According to PBEsol against the same mixture relaxed again, Fr2NaInCl6 (space group Fm-3m) (compare: mixture) has a PBEsol energy relative to the mixture of competing phases of -20 meV per atom.